Simulation summary

RhCo in P-6m2, (11-20) surface, 6.6 Å film | DFT-PBE | density of electronic states g(E) within roughly 0.2 eV on either side of the Fermi level: 1.293 states/eV per atom | spin polarisation in the vicinity of the Fermi level: -48.58 % | largest local spin magnetic moment μ_spin: 2.133 Bohr magnetons